{"compound": "one Nb atom on free-standing monolayer 1H-MoTe2 with one Mo vacancy", "method": "HSE06+rVV10 on r²SCAN+rVV10 geometries", "remark": "not checked against measurements; a trap on the path costs more to leave; leaving the opening costs more", "barrier to pass through the sheet from where it lands [eV]": 0.13}
{"compound": "one Cl atom on free-standing monolayer h-BN with a six-atom hole (one ring)", "method": "r²SCAN+rVV10", "remark": "r2SCAN+rVV10 missed the one such barrier measured; the atom falls into the opening, which then holds it; leaving the opening costs more", "barrier to pass through the sheet from where it lands [eV]": 0.00}
{"compound": "Ti adatom on freestanding pristine h-BN monolayer, biaxially stretched by 6%", "method": "r²SCAN+rVV10", "remark": "not checked against measurements; assumes that the spin changes freely", "barrier to pass through the sheet from where it lands [eV]": 3.03}
{"compound": "single Cd atom on freestanding 1H-MoSe2 monolayer with one Se vacancy in the top Se layer", "method": "rev-vdW-DF2 on r²SCAN+rVV10 geometries", "remark": "not checked against measurements", "barrier to pass through the sheet from where it lands (from above) [eV]": 4.84, "barrier to pass through the sheet from where it lands (from below) [eV]": 4.62}
{"compound": "free-standing graphene sheet with one Br atom on it and a V6 pore (one missing hexagon) whose 6 edge atoms are replaced by N", "method": "r²SCAN+rVV10", "remark": "r2SCAN+rVV10 missed the one such barrier measured", "barrier to pass through the sheet from where it lands [eV]": 0.56, "energy relative to the free atom (at the transition state for passing through) [eV]": 0.02, "energy relative to ½ Br2 (at the transition state for passing through) [eV]": 1.18, "energy relative to an adatom on the pristine sheet (at the transition state for passing through) [eV]": 0.76}
{"compound": "one H atom on free-standing graphene with a divacancy rebuilt as three pentagons and three heptagons", "method": "rev-vdW-DF2 on r²SCAN+rVV10 geometries", "remark": "r2SCAN+rVV10 missed the one such barrier measured; bonds of the sheet break open; partly strain, at r2SCAN+rVV10's lattice constant", "barrier to pass through the sheet from where it lands [eV]": 2.72, "energy relative to the free atom (at the transition state for passing through) [eV]": 0.08, "energy relative to ½ H2 (at the transition state for passing through) [eV]": 2.50, "energy relative to an adatom on the pristine sheet (at the transition state for passing through) [eV]": 1.02}
{"compound": "single Cd atom on freestanding 1T-PtS2 monolayer with two S vacancies at nearest sites on opposite faces", "method": "RPBE on r²SCAN+rVV10 geometries", "remark": "not checked against measurements; the empty opening is metastable; assumes that the spin changes freely", "barrier to pass through the sheet from where it lands [eV]": 1.23, "barrier to pass through the sheet from its deepest site [eV]": 1.43}
{"compound": "single O atom on a freestanding 1H-WSe2 monolayer with one Se vacancy in the top surface", "method": "HSE06-D3(BJ) on r²SCAN+rVV10 geometries", "remark": "r2SCAN+rVV10 missed the one such barrier measured; a lower site may be missing; the highest hop lies on one face, not in the crossing; partly strain, at r2SCAN+rVV10's lattice constant", "barrier to pass through the sheet from where it lands (from above) [eV]": 6.63, "barrier to pass through the sheet from where it lands (from below) [eV]": 1.63}
{"compound": "Cd single atom on freestanding graphene with a one-hexagon pore whose 6 edge atoms are singly passivated by F", "method": "r²SCAN+rVV10", "remark": "not checked against measurements", "barrier to pass through the sheet from where it lands [eV]": 2.59}
{"compound": "one In atom on free-standing pristine graphene, at 6% biaxial tension", "method": "r²SCAN+rVV10", "remark": "not checked against measurements", "barrier to pass through the sheet from where it lands [eV]": 8.93}
{"compound": "one Ta atom on free-standing monolayer h-BN with a single B vacancy, at 4% biaxial tension", "method": "r²SCAN+rVV10", "remark": "not checked against measurements; assumes that the spin changes freely; leaving the opening costs more", "barrier to pass through the sheet from where it lands [eV]": 0.24}
{"compound": "one Sc atom on a free-standing trigonal-prismatic (1H) WSe2 monolayer missing two adjacent Se atoms from its upper face", "method": "RPBE on r²SCAN+rVV10 geometries", "remark": "not checked against measurements", "barrier to pass through the sheet from where it lands (from above) [eV]": 3.57, "barrier to pass through the sheet from where it lands (from below) [eV]": 1.15}